formula & symmetry & case & method & remark & result \\
\hline
tetragonal zircon VBiO$_{4}$ & I4$_{1}$/amd, #141 & - & GGA-PBEsol & doubtful: it includes the strain energy of another functional's geometry & energy relative to the I41/a structure -1.02 meV/atom \\
VFeNiSi (vanadium iron nickel silicide) & I$\bar{4}$m2, #119 & external pressure of 16 GPa & GGA-PBE & - & net magnetic moment 0.00 μB per atom \\